DFT results

formula	space group	system	theory	remark	result
GaRhNa	#129	-	MACE-MPA-0 (machine-learned potential)	-	V/N 20.7 Å3/atom
CdSnSeTe	#186	keeping the SnZnSeTe lattice	HSE06 hybrid DFT	-	calculated lowest direct bandgap 1.154 eV
Ga2AuTi	#123	keeping the TiAuAl2 lattice	BLYP	without LO-TO splitting	top zone-centre optical mode 214 cm⁻¹
CdCuAgSiTe4	#82	+2% (110) biaxial strain	mBEEF	-	E_strained − E_unstrained 5.238 meV per atom; mean in-plane stress σ∥ (positive = tensile) 1.586 GPa